When BeCdGe2P4 [I-4] (at 600 K) is calculated with r2SCAN meta-GGA, the lattice thermal conductivity is 9.1 W/(m K), the isotopically pure lattice thermal conductivity is 9.4 W/(m K), the lattice thermal conductivity in 100 nm grains is 3.9 W/(m K), the lattice thermal diffusivity is 4.6 mm²/s, the isochoric heat capacity is 1.99 MJ/(m³ K) and the heat capacity weighted anharmonic linewidth percent of frequency is 1.3.
When HgZn3Te4 [Pmn21] (at 300 K) is calculated with r2SCAN+rVV10, the lattice thermal conductivity is 2.4 W/(m K), the isotopically pure lattice thermal conductivity is 2.4 W/(m K), the lattice thermal conductivity in 100 nm grains is 1.4 W/(m K), the lattice thermal diffusivity is 1.8 mm²/s, the isochoric heat capacity is 1.36 MJ/(m³ K) and the heat capacity weighted anharmonic linewidth percent of frequency is 1.6.
We ran r2SCAN meta-GGA on MgSnP2 [I-42d] (at 600 K) and found that its lattice thermal conductivity (a) is 8.3 W/(m K), its lattice thermal conductivity (b) is 8.3 W/(m K) and its lattice thermal conductivity (c) is 9.7 W/(m K).
We ran r2SCAN meta-GGA on aluminum tantalate [I41md] (at 600 K) and found that its lattice thermal conductivity (a) is 5.0 W/(m K), its lattice thermal conductivity (b) is 5.0 W/(m K) and its lattice thermal conductivity (c) is 4.8 W/(m K).